Computed values

Q: What does DFT-r2SCAN give for B2 CdCa?
A: The calculated energy gap is 0.0 eV.

Q: What does r²SCAN, averaged at 300 K give for half-Heusler RhScTe?
A: The average effective mass of holes is 0.31 m_0.